Relaxed structures from a DFT study of interstitial H in amorphous In-Mg oxide (In:Mg = 5:1)

They can include metastable forms and reference structures, such as a clean host or a free molecule. Learned potentials proposed many of the starting structures, and made any amorphous part.

A periodic cell (HIn50Mg10O85, charge +1), relaxed in r2SCAN:
146
Lattice="12.3427 0 0 0 12.3427 0 0 0 12.3427" pbc="T T T"
O 12.279 9.368 0.076
In 5.212 0.12 0.227
In 5.184 3.219 0.181
Mg 11.212 0.52 0.338
Mg 1.907 1.503 0.26
O 8.555 4.037 0.363
O 11.651 4.95 0.421
O 1.756 6.296 0.375
O 3.822 1.583 0.726
In 4.846 9.129 0.748
O 0.771 12.27 0.797
O 9.217 0.434 0.907
O 3.627 4.412 0.906
In 8.231 11.004 0.87
O 7.2 7.518 0.99
O 9.331 9.278 0.998
O 6.199 10.815 0.954
Mg 1.599 4.364 1.198
In 7.255 5.482 1.28
O 2.664 9.344 1.492
In 10.363 3.585 1.605
O 4.431 7.106 2.018
In 11.379 9.321 2.03
O 6.101 3.989 2.126
O 12.173 7.335 2.052
In 2.148 7.397 2.142
O 1.697 2.567 2.318
Mg 8.454 8.069 2.422
O 11.428 1.557 2.588
O 5.572 0.896 2.656
O 8.736 6.018 2.793
O 10.821 11.235 2.789
In 3.533 1.617 2.947
In 4.33 5.018 2.88
In 0.46 12.143 2.933
In 9.527 0.649 3.027
O 2.2 5.418 3.026
O 8.831 2.621 3.135
O 4.897 9.848 3.069
O 8.098 11.193 3.13
O 2.599 12.126 3.141
O 11.232 4.265 3.389
In 10.839 6.387 3.453
O 0.649 9.931 3.458
In 2.821 10.126 3.535
O 10.091 8.469 3.556
In 6.581 2.538 3.673
In 6.114 11.521 3.73
In 0.343 2.704 3.977
In 4.979 7.968 3.983
O 7.228 8.047 4.049
O 4.373 3.24 4.092
O 2.714 7.981 4.202
O 5.361 5.977 4.548
In 9.648 10.378 4.461
In 7.685 6.015 4.74
H 7.68 8.593 4.76
O 0.557 0.602 4.903
O 0.005 6.958 4.893
In 9.662 3.526 4.985
O 7.472 3.915 5.008
In 1.847 5.966 4.975
O 9.592 0.183 5.148
O 6.762 0.911 5.124
O 9.84 5.648 5.319
O 1.519 3.808 5.41
In 0.44 9.105 5.398
O 5.291 10.907 5.617
O 3.625 1.252 5.688
O 2.191 10.319 5.764
O 11.372 2.581 5.858
O 8.435 9.45 5.873
In 3.483 3.301 6.147
O 11.111 10.302 6.074
O 5.044 8.329 6.188
In 2.064 0.067 6.345
In 11.306 0.248 6.374
In 5.235 0.343 6.742
In 8.19 0.755 6.722
O 2.902 5.978 6.723
In 5.013 6.286 6.744
In 11.298 6.434 6.656
O 7.2 6.018 6.782
In 6.607 9.736 6.84
O 8.916 2.879 7.004
In 7.009 3.813 7.11
In 3.586 9.604 7.137
O 0.328 8.088 7.248
In 0.424 3.167 7.341
O 4.952 4.224 7.303
In 9.775 9.342 7.597
O 0.538 0.313 7.718
O 6.385 1.792 7.72
O 0.126 5.193 7.825
O 7.1 11.598 7.775
O 3.525 11.767 7.812
O 9.808 7.201 7.862
O 9.892 0.432 8.017
O 2.361 2.888 7.958
Mg 7.607 7.046 8.405
O 7.816 9.024 8.483
In 1.851 6.274 8.562
O 5.106 9.824 8.62
O 2.747 8.283 8.66
In 9.868 2.566 8.823
O 5.58 6.595 8.826
In 0.663 9.034 9.111
O 11.006 9.706 9.209
O 11.922 2.502 9.26
O 7.035 3.9 9.259
Mg 5.116 4.694 9.405
Mg 0.434 0.15 9.719
In 10.485 6.617 9.73
In 6.851 10.598 9.749
In 6.442 1.806 9.846
In 4.74 8.178 9.819
O 3.14 5.212 9.919
In 3.475 11.703 9.91
Mg 9.612 12.159 9.918
In 2.625 2.94 10.013
O 10.077 4.502 9.951
O 0.294 7.045 10.018
O 1.517 10.657 10.104
O 8.608 1.569 10.192
O 8.29 6.687 10.199
O 5.564 12.248 10.314
O 4.674 2.941 10.373
O 2.158 0.923 10.529
In 8.031 4.755 10.804
O 11.246 11.977 10.924
O 8.661 10.677 10.951
In 11.771 3.647 11.093
O 6.308 9.033 11.087
Mg 10.757 9.936 11.168
O 10.355 7.797 11.424
O 3.837 7.971 11.621
In 8.204 8.25 11.637
O 1.401 3.273 11.732
O 5.996 5.112 11.746
In 3.672 5.968 11.894
O 3.736 10.972 11.91
O 6.617 1.743 12.102
Mg 8.604 1.97 12.171
O 10.652 2.351 12.255
In 12.196 7.027 12.258
In 1.699 10.515 12.316

A periodic cell (HIn50Mg10O85, charge +1), relaxed in HSE06:
146
Lattice="12.3427 0 0 0 12.3427 0 0 0 12.3427" pbc="T T T"
O 12.252 9.382 0.091
In 5.208 0.119 0.194
Mg 1.906 1.5 0.244
In 5.184 3.224 0.17
Mg 11.209 0.5 0.333
O 8.592 4.017 0.357
O 11.669 4.934 0.4
O 1.75 6.316 0.383
O 3.828 1.58 0.715
In 4.783 9.164 0.772
O 0.769 12.276 0.808
O 9.213 0.426 0.916
O 3.64 4.435 0.895
O 6.18 10.814 0.926
In 8.213 11.005 0.863
O 7.26 7.434 0.983
O 9.3 9.283 0.987
Mg 1.608 4.364 1.19
In 7.299 5.423 1.296
O 2.64 9.355 1.488
In 10.393 3.569 1.601
O 4.423 7.145 2.032
O 12.158 7.338 2.049
In 11.368 9.323 2.034
O 6.095 3.982 2.137
In 2.155 7.403 2.146
O 1.696 2.583 2.322
Mg 8.456 8.043 2.418
O 11.434 1.553 2.621
O 5.56 0.903 2.686
O 8.744 5.999 2.828
O 10.819 11.232 2.795
In 3.527 1.619 2.918
In 4.337 5.026 2.88
In 9.53 0.646 3.033
O 2.224 5.437 3.034
In 0.449 12.152 2.952
O 4.879 9.87 3.083
O 8.087 11.211 3.13
O 8.838 2.61 3.16
O 2.581 12.142 3.157
O 11.236 4.269 3.373
In 10.842 6.388 3.463
O 10.084 8.472 3.541
O 0.643 9.945 3.468
In 2.808 10.14 3.536
In 6.57 2.538 3.691
In 6.115 11.538 3.745
In 0.346 2.714 3.985
In 4.972 7.982 3.983
O 7.225 8.036 4.047
O 4.35 3.23 4.083
O 2.711 8 4.186
O 5.353 5.991 4.541
In 9.635 10.377 4.457
In 7.688 6.014 4.749
H 7.673 8.59 4.745
O 0.559 0.61 4.928
O 0.013 6.973 4.894
In 9.659 3.531 4.984
O 7.466 3.92 5.011
In 1.856 5.988 4.974
O 6.764 0.928 5.141
O 9.6 0.178 5.156
O 9.86 5.644 5.328
O 1.526 3.83 5.404
In 0.44 9.132 5.404
O 5.327 10.92 5.623
O 3.62 1.244 5.756
O 2.21 10.312 5.771
O 11.379 2.609 5.86
O 8.431 9.453 5.866
In 3.473 3.286 6.14
O 11.092 10.291 6.064
O 5.044 8.336 6.187
In 2.062 0.047 6.367
In 11.307 0.245 6.384
In 8.19 0.753 6.721
O 2.905 6.024 6.717
In 5.016 6.288 6.732
In 11.31 6.463 6.651
In 5.239 0.332 6.761
O 7.195 6.011 6.779
In 6.614 9.738 6.84
O 8.903 2.879 6.998
In 6.997 3.803 7.107
O 0.329 8.122 7.241
In 3.587 9.585 7.156
In 0.414 3.235 7.325
O 4.942 4.224 7.274
In 9.772 9.335 7.592
O 0.528 0.2 7.727
O 6.378 1.782 7.732
O 0.151 5.244 7.806
O 7.115 11.595 7.78
O 3.531 11.735 7.828
O 9.832 7.203 7.866
O 9.888 0.457 8.014
O 2.332 2.906 7.954
Mg 7.606 7.039 8.402
O 7.823 9.015 8.461
In 1.87 6.296 8.561
O 5.124 9.805 8.618
O 2.747 8.291 8.676
In 9.857 2.579 8.809
O 5.574 6.587 8.817
In 0.646 9.027 9.116
O 11.903 2.552 9.217
O 10.997 9.7 9.204
O 7.028 3.897 9.251
Mg 5.11 4.685 9.387
Mg 0.445 0.085 9.716
In 10.481 6.61 9.732
In 6.872 10.595 9.743
In 6.439 1.806 9.847
In 4.787 8.174 9.826
O 3.138 5.22 9.915
In 3.469 11.688 9.914
Mg 9.618 12.186 9.917
In 2.623 2.92 9.995
O 10.077 4.504 9.96
O 0.287 7.051 10.02
O 1.514 10.628 10.122
O 8.611 1.597 10.189
O 8.296 6.668 10.189
O 5.558 12.241 10.307
O 4.662 2.939 10.364
O 2.156 0.908 10.511
In 8.026 4.742 10.799
O 8.657 10.731 10.942
O 11.251 11.975 10.917
In 11.768 3.627 11.085
O 6.357 9.025 11.065
Mg 10.736 9.937 11.159
O 10.351 7.784 11.424
O 3.9 7.953 11.624
In 8.204 8.206 11.65
O 1.407 3.264 11.706
O 6.043 5.067 11.756
In 3.635 5.969 11.873
O 3.712 10.977 11.914
O 6.608 1.742 12.091
Mg 8.608 1.963 12.172
O 10.676 2.334 12.267
In 12.181 7.019 12.266
In 1.668 10.526 12.32

A periodic cell (HIn50Mg10O85, charge +1), relaxed in r2SCAN:
146
Lattice="12.3427 0 0 0 12.3427 0 0 0 12.3427" pbc="T T T"
O 10.664 2.596 0.012
O 12.295 9.517 0.121
In 1.748 10.624 0.106
In 5.165 3.193 0.184
In 5.263 0.073 0.321
Mg 1.898 1.571 0.307
O 8.326 4.028 0.296
O 1.737 6.302 0.345
Mg 11.259 0.732 0.516
O 3.827 1.555 0.739
O 6.275 10.6 0.689
O 3.576 4.354 0.903
O 7.109 7.632 0.857
In 8.299 11.036 0.949
O 0.803 12.338 0.945
O 9.244 0.493 1.026
O 9.343 9.274 1.037
In 10.261 4.388 1.114
In 4.895 8.908 1.058
Mg 1.581 4.374 1.287
In 7.123 5.605 1.314
O 2.722 9.327 1.535
O 12.242 7.447 1.943
O 4.425 6.98 2.044
In 11.363 9.376 2.047
O 6.077 4.024 2.137
O 9.221 6 2.087
In 2.1 7.38 2.156
O 1.755 2.564 2.334
Mg 8.476 7.931 2.334
O 5.589 0.738 2.576
O 11.711 4.501 2.623
O 11.498 1.454 2.742
In 3.547 1.518 2.915
In 4.225 4.868 2.894
O 10.762 11.182 2.925
O 2.136 5.415 3.001
O 4.98 9.726 3.129
In 0.438 12.147 3.147
In 9.586 0.651 3.167
O 8.044 11.083 3.179
O 2.571 12.106 3.31
O 8.717 2.517 3.365
In 11.041 6.401 3.355
O 10.071 8.352 3.52
O 0.659 9.949 3.486
O 7.046 7.276 3.614
In 2.873 10.104 3.583
In 6.575 2.583 3.727
In 0.284 2.932 3.822
In 6.105 11.493 3.817
In 5.002 7.748 4.021
O 4.425 3.066 4.071
O 2.679 8.031 4.186
In 9.533 10.181 4.484
O 4.416 5.828 4.787
O 0.144 6.876 4.904
In 9.436 3.621 5.01
O 7.346 4.151 5.037
In 2.139 5.994 5.01
O 6.708 0.897 5.12
O 0.437 0.574 5.216
O 9.941 5.726 5.167
In 8.06 6.654 5.247
O 9.601 12.319 5.247
O 1.644 3.852 5.385
In 0.542 9.025 5.374
O 11.39 3.16 5.579
O 5.302 10.82 5.671
O 3.642 1.142 5.759
O 8.451 8.85 5.812
O 2.25 10.307 5.779
O 11.023 10.048 6.046
In 3.51 3.182 6.138
O 5.13 8.225 6.139
In 2.05 0.041 6.499
In 11.309 12.142 6.571
In 8.215 0.759 6.656
In 11.44 6.402 6.663
In 5.264 0.269 6.798
In 6.721 9.572 6.756
O 8.855 2.85 6.941
In 4.888 6.258 6.887
O 7.126 6.062 6.966
O 2.779 6.172 6.958
In 6.924 3.808 7.09
In 3.71 9.634 7.087
In 0.424 3.319 7.195
O 0.329 8.151 7.267
O 4.863 4.184 7.366
O 7.237 11.489 7.582
O 6.423 1.724 7.739
In 9.873 9.137 7.675
O 2.27 2.695 7.906
O 9.928 7.039 7.923
O 3.592 11.735 7.91
O 0.568 11.915 7.897
O 9.897 0.451 8.032
O 0.088 5.213 8.039
O 7.934 8.981 8.501
O 5.312 9.725 8.487
Mg 7.487 7.05 8.612
In 1.791 6.457 8.719
O 2.778 8.509 8.697
In 9.821 2.519 8.753
O 5.485 6.627 8.964
In 0.684 9.366 8.97
O 11.928 2.417 9.075
O 11.017 10.057 9.125
O 6.923 3.891 9.231
Mg 5.056 4.693 9.498
In 7.002 10.697 9.563
Mg 0.435 0.158 9.81
O 9.919 4.355 9.783
In 4.644 8.308 9.831
In 6.429 1.795 9.875
In 10.553 6.453 9.863
In 2.564 2.995 9.982
O 3.071 5.208 9.964
O 0.355 7.365 9.969
In 3.455 11.812 9.998
Mg 9.676 12.206 9.959
O 8.603 1.577 10.225
O 5.622 12.199 10.249
O 8.338 6.657 10.307
O 1.535 10.734 10.283
O 4.617 2.896 10.383
O 2.117 1.016 10.566
In 7.95 4.715 10.75
In 11.76 3.586 10.877
O 6.462 9.135 10.929
O 8.697 10.747 10.966
Mg 10.852 10.095 11.125
O 11.259 12.16 11.057
O 10.418 8.096 11.179
In 8.38 8.321 11.622
O 5.863 5.118 11.721
O 4.028 7.969 11.717
H 6.308 9.759 11.706
O 1.293 3.325 11.76
O 11.283 5.455 11.816
In 3.69 5.957 11.931
O 3.751 11.08 11.957
O 6.602 1.702 12.125
In 12.328 7.329 12.103
Mg 8.615 2.003 12.245

A periodic cell (HIn50Mg10O85, charge +1), relaxed in HSE06:
146
Lattice="12.3427 0 0 0 12.3427 0 0 0 12.3427" pbc="T T T"
O 10.683 2.586 0.011
O 12.261 9.517 0.114
In 1.677 10.664 0.097
In 5.144 3.201 0.162
In 5.274 0.088 0.324
Mg 1.886 1.588 0.314
O 8.373 4.023 0.263
O 1.749 6.325 0.356
Mg 11.243 0.718 0.508
O 3.826 1.556 0.728
O 6.264 10.605 0.686
O 7.275 7.458 0.821
O 3.591 4.382 0.911
O 0.782 0.019 0.953
O 9.229 0.482 1.027
In 4.658 9.116 1.009
O 9.34 9.272 1.021
In 8.291 11.018 0.961
In 10.313 4.383 1.096
Mg 1.587 4.397 1.297
In 7.2 5.51 1.327
O 2.587 9.376 1.555
O 12.236 7.459 1.938
O 4.379 7.097 2.005
In 11.354 9.377 2.048
O 6.072 4.014 2.144
O 9.277 5.915 2.157
In 2.092 7.388 2.171
O 1.752 2.577 2.322
Mg 8.505 7.881 2.316
O 5.566 0.739 2.59
O 11.788 4.521 2.573
O 11.491 1.463 2.781
In 3.531 1.527 2.894
In 4.239 4.882 2.894
O 10.746 11.184 2.91
O 2.164 5.431 3.01
O 4.903 9.792 3.115
In 9.581 0.652 3.171
O 8.029 11.089 3.184
In 0.413 12.162 3.175
O 2.54 12.133 3.329
O 8.698 2.494 3.4
In 11.064 6.389 3.357
O 10.069 8.35 3.515
O 0.619 9.975 3.528
O 7.065 7.325 3.627
In 2.819 10.13 3.617
In 6.554 2.561 3.749
In 0.284 2.965 3.806
In 6.097 11.503 3.827
In 5.018 7.796 3.964
O 4.4 3.061 4.063
O 2.652 8.054 4.182
In 9.532 10.185 4.474
O 4.436 5.883 4.738
O 0.149 6.878 4.903
In 9.408 3.629 5.024
In 2.156 6.016 5.007
O 6.691 0.882 5.138
O 7.317 4.084 5.058
O 0.425 0.541 5.243
O 9.935 5.737 5.171
In 8.104 6.749 5.253
O 9.591 12.306 5.254
O 1.647 3.863 5.38
In 0.534 9.034 5.392
O 11.386 3.203 5.554
O 5.318 10.827 5.682
O 3.625 1.148 5.836
O 8.45 8.887 5.814
O 2.255 10.3 5.805
In 3.491 3.182 6.149
O 5.138 8.242 6.117
O 11.007 10.048 6.057
In 2.042 0.019 6.518
In 11.297 12.136 6.585
In 8.203 0.74 6.661
In 11.457 6.413 6.654
In 5.254 0.258 6.819
In 4.921 6.262 6.837
In 6.721 9.587 6.767
O 8.847 2.828 6.945
O 7.149 6.069 6.923
O 2.813 6.186 6.941
In 6.916 3.791 7.093
In 3.72 9.618 7.1
In 0.41 3.337 7.181
O 4.867 4.195 7.327
O 0.343 8.157 7.263
O 7.226 11.488 7.614
In 9.888 9.144 7.69
O 6.41 1.707 7.754
O 2.249 2.767 7.927
O 9.964 7.054 7.915
O 3.594 11.703 7.937
O 0.556 11.966 7.901
O 9.884 0.446 8.037
O 0.112 5.231 8.01
O 7.947 8.979 8.482
O 5.325 9.706 8.504
Mg 7.5 7.046 8.577
In 9.805 2.52 8.75
In 1.83 6.423 8.712
O 2.796 8.485 8.697
O 5.506 6.612 8.925
O 11.899 2.458 9.048
In 0.7 9.296 9.009
O 11.061 10.018 9.131
O 6.918 3.877 9.223
Mg 5.057 4.694 9.501
In 7.011 10.676 9.584
Mg 0.449 0.11 9.815
O 9.918 4.35 9.784
In 10.563 6.431 9.845
In 4.673 8.266 9.81
In 6.42 1.782 9.876
In 2.568 2.981 9.985
O 3.094 5.226 9.988
O 0.383 7.326 9.969
In 3.464 11.784 10.026
Mg 9.671 12.231 9.974
O 8.595 1.589 10.226
O 8.36 6.633 10.253
O 1.556 10.704 10.284
O 5.61 12.181 10.28
O 4.611 2.88 10.367
O 2.13 0.988 10.567
In 7.938 4.717 10.731
In 11.759 3.569 10.865
O 6.515 9.089 10.941
O 8.698 10.772 10.948
Mg 10.819 10.082 11.115
O 11.265 12.151 11.051
O 10.431 8.064 11.164
In 8.407 8.248 11.62
O 1.299 3.319 11.729
O 5.858 5.087 11.691
O 4.029 7.997 11.687
H 6.345 9.683 11.723
O 11.309 5.44 11.801
In 3.71 5.992 11.956
O 3.74 11.045 12.026
O 6.589 1.717 12.12
In 12.334 7.322 12.1
Mg 8.613 2 12.242

A periodic cell (HIn50Mg10O85, charge -1), relaxed in r2SCAN:
146
Lattice="12.3427 0 0 0 12.3427 0 0 0 12.3427" pbc="T T T"
O 10.635 2.61 0.095
In 5.087 3.18 0.138
O 12.278 9.508 0.112
In 1.749 10.615 0.119
O 8.323 4.068 0.186
In 5.297 0.075 0.294
Mg 1.925 1.577 0.332
O 1.684 6.284 0.345
Mg 11.25 0.719 0.565
O 3.851 1.514 0.756
In 4.968 9.028 0.802
O 3.545 4.351 0.928
O 7.154 7.563 0.883
O 9.233 0.49 1.044
In 7.005 5.554 1.023
O 9.336 9.239 1.049
O 6.287 10.746 0.973
In 8.319 11.008 0.967
O 0.814 12.339 0.953
In 10.236 4.422 1.121
Mg 1.549 4.405 1.302
O 2.723 9.347 1.524
O 12.269 7.481 1.947
O 4.465 7.038 1.992
O 6.093 4.017 2.068
O 9.28 5.967 2.148
In 2.164 7.399 2.118
In 11.362 9.384 2.053
O 1.789 2.546 2.302
Mg 8.505 7.857 2.34
O 11.899 4.582 2.384
O 5.622 0.813 2.647
O 11.503 1.455 2.753
In 3.573 1.529 2.944
In 4.282 4.909 2.861
O 10.791 11.205 2.917
O 2.187 5.445 2.991
O 4.959 9.767 3.113
In 9.577 0.656 3.198
O 8.118 11.145 3.238
In 0.457 12.161 3.182
O 8.726 2.541 3.307
In 11.089 6.388 3.34
O 2.586 12.117 3.288
O 10.092 8.367 3.549
O 0.668 9.964 3.501
In 2.886 10.114 3.564
In 6.581 2.548 3.71
In 0.295 3.021 3.675
O 7.11 7.494 3.722
In 6.13 11.467 3.775
In 5.043 7.811 3.965
O 4.449 3.101 4.058
O 2.688 8.046 4.181
In 9.596 10.21 4.509
O 4.483 5.881 4.737
O 0.177 6.862 4.878
In 9.389 3.685 4.973
In 2.188 6.002 4.988
O 7.305 4.058 5.057
O 9.895 5.826 5.147
O 6.765 0.861 5.154
O 11.427 3.641 5.244
O 9.666 0.003 5.301
O 0.473 0.542 5.253
O 1.738 3.822 5.305
In 8.123 6.864 5.338
In 0.583 9.008 5.377
O 3.684 1.108 5.733
O 5.353 10.809 5.678
O 2.279 10.316 5.787
O 8.504 8.972 5.912
In 3.567 3.151 6.12
O 5.176 8.23 6.15
O 11.081 10.047 6.078
In 2.078 0.052 6.556
In 11.457 6.334 6.611
In 11.356 12.14 6.648
In 8.238 0.72 6.719
In 5.304 0.249 6.797
In 4.942 6.238 6.841
In 6.725 9.603 6.845
O 8.944 2.817 6.938
O 2.835 6.181 6.922
In 0.454 3.269 6.969
O 7.183 6.056 6.974
H 11.549 1.968 7.105
In 6.973 3.775 7.105
In 3.728 9.607 7.081
O 4.9 4.169 7.335
O 0.397 8.093 7.262
In 9.868 9.144 7.712
O 7.216 11.487 7.715
O 6.449 1.719 7.755
O 2.259 2.602 7.833
O 0.181 5.127 7.908
O 9.984 7.042 7.883
O 3.626 11.742 7.928
O 0.618 11.795 7.968
O 9.867 0.32 8.132
O 5.283 9.725 8.526
In 10.155 2.406 8.632
O 7.928 8.919 8.579
In 1.779 6.466 8.652
Mg 7.432 6.991 8.689
O 2.776 8.512 8.692
O 5.452 6.6 8.932
In 0.72 9.413 8.927
O 6.898 3.921 9.228
O 11.05 9.982 9.152
O 12.073 2.173 9.5
O 10.182 4.326 9.57
Mg 5.065 4.706 9.557
In 6.92 10.588 9.734
In 10.591 6.5 9.83
Mg 0.415 0.204 9.891
In 6.441 1.804 9.874
In 2.507 2.949 9.919
O 3.01 5.165 9.909
In 4.665 8.268 9.864
O 0.339 7.334 9.958
In 3.47 11.77 10.02
Mg 9.6 12.294 10.089
O 8.673 1.786 10.233
O 4.585 2.86 10.34
O 8.378 6.495 10.314
O 1.554 10.726 10.326
O 5.623 12.216 10.308
In 8.321 4.449 10.525
O 2.176 0.983 10.619
In 11.812 3.573 10.99
O 6.365 8.999 11.029
O 8.654 10.791 11.011
Mg 10.82 10.081 11.13
O 11.216 12.102 11.129
O 10.349 8.102 11.18
In 8.29 8.273 11.584
O 5.672 5.132 11.654
O 3.848 7.953 11.684
O 1.363 3.336 11.807
O 11.219 5.467 11.782
In 3.594 5.921 11.884
O 3.814 10.99 11.978
O 6.605 1.743 12.11
In 12.296 7.334 12.107
Mg 8.601 2.021 12.313

A periodic cell (HIn50Mg10O85, charge -1), relaxed in HSE06:
146
Lattice="12.3427 0 0 0 12.3427 0 0 0 12.3427" pbc="T T T"
O 10.632 2.617 0.123
In 5.04 3.173 0.119
O 12.256 9.503 0.112
In 1.701 10.637 0.109
O 8.345 4.081 0.155
In 5.297 0.082 0.27
Mg 1.916 1.581 0.329
O 1.69 6.316 0.351
Mg 11.235 0.71 0.578
O 3.847 1.503 0.752
In 4.811 9.134 0.833
O 3.544 4.377 0.93
O 7.268 7.439 0.869
O 6.261 10.742 0.933
O 0.809 0.004 0.961
O 9.208 0.477 1.047
In 6.957 5.489 0.95
O 9.319 9.238 1.041
In 8.295 10.992 0.957
In 10.259 4.448 1.108
Mg 1.555 4.423 1.304
O 2.674 9.379 1.527
O 12.274 7.495 1.946
O 4.452 7.099 1.987
O 6.069 4.005 2.058
In 2.163 7.412 2.128
In 11.342 9.379 2.05
O 9.37 5.931 2.22
O 1.792 2.55 2.293
Mg 8.532 7.796 2.338
O 11.943 4.587 2.351
O 5.603 0.81 2.672
O 11.496 1.432 2.758
In 3.563 1.526 2.93
In 4.281 4.911 2.865
O 10.781 11.192 2.919
O 2.206 5.466 2.994
O 4.927 9.804 3.121
In 9.567 0.638 3.2
O 8.101 11.147 3.236
In 0.441 12.152 3.201
O 8.702 2.501 3.348
O 2.566 12.132 3.321
In 11.129 6.381 3.352
O 10.099 8.369 3.548
O 0.658 9.972 3.52
In 0.28 3.022 3.631
In 2.864 10.128 3.584
In 6.566 2.535 3.728
O 7.126 7.513 3.735
In 6.129 11.482 3.802
In 5.061 7.831 3.947
O 4.431 3.09 4.053
O 2.687 8.061 4.166
In 9.583 10.201 4.502
O 4.497 5.908 4.711
O 0.19 6.876 4.886
In 9.378 3.686 4.975
In 2.206 6.026 4.984
O 7.3 4.027 5.069
O 6.75 0.861 5.179
O 11.415 3.604 5.192
O 9.909 5.828 5.178
O 0.458 0.494 5.271
O 1.747 3.839 5.287
In 8.149 6.887 5.338
O 9.652 12.323 5.309
In 0.577 9.028 5.388
O 5.372 10.817 5.691
O 3.668 1.115 5.808
O 2.294 10.297 5.805
O 8.5 8.985 5.91
In 3.553 3.154 6.125
O 5.175 8.24 6.145
O 11.066 10.036 6.081
In 2.069 0.017 6.558
In 11.47 6.379 6.617
In 8.232 0.713 6.724
In 11.345 12.119 6.653
In 5.297 0.239 6.821
In 4.964 6.242 6.818
O 8.937 2.808 6.94
In 0.464 3.317 6.921
O 2.858 6.207 6.907
In 6.726 9.606 6.851
O 7.195 6.06 6.951
H 11.57 2.032 7.123
In 6.967 3.761 7.109
In 3.729 9.584 7.107
O 4.907 4.176 7.299
O 0.419 8.115 7.26
In 9.866 9.152 7.719
O 7.222 11.483 7.728
O 6.441 1.706 7.771
O 2.239 2.689 7.849
O 0.203 5.159 7.868
O 10.016 7.065 7.895
O 3.622 11.715 7.943
O 0.607 11.826 7.965
O 9.871 0.335 8.131
O 5.294 9.716 8.533
In 10.186 2.41 8.604
In 1.807 6.46 8.642
O 7.937 8.912 8.553
Mg 7.447 6.982 8.675
O 2.792 8.496 8.713
O 5.466 6.592 8.912
In 0.721 9.368 8.966
O 6.895 3.917 9.226
O 11.065 9.961 9.153
O 12.041 2.136 9.548
O 10.227 4.32 9.553
Mg 5.067 4.711 9.56
In 6.942 10.581 9.737
In 10.604 6.492 9.827
Mg 0.406 0.197 9.888
In 6.432 1.803 9.876
In 2.504 2.949 9.916
O 3.014 5.182 9.916
In 4.717 8.25 9.866
O 0.352 7.317 9.958
In 3.46 11.763 10.024
Mg 9.61 -0.001 10.107
O 8.674 1.833 10.236
O 4.574 2.856 10.329
O 8.403 6.448 10.28
O 1.554 10.715 10.323
O 5.614 12.209 10.317
In 8.367 4.397 10.481
O 2.18 0.978 10.61
In 11.81 3.545 11.008
O 6.436 8.965 10.989
O 8.649 10.85 11
Mg 10.79 10.082 11.124
O 11.217 12.093 11.144
O 10.347 8.086 11.175
O 5.62 5.117 11.634
In 8.3 8.203 11.585
O 3.887 7.965 11.675
O 1.371 3.338 11.79
O 11.239 5.459 11.771
In 3.58 5.942 11.879
O 3.786 10.997 11.996
O 6.584 1.76 12.102
In 12.294 7.335 12.109
Mg 8.59 2.026 12.329
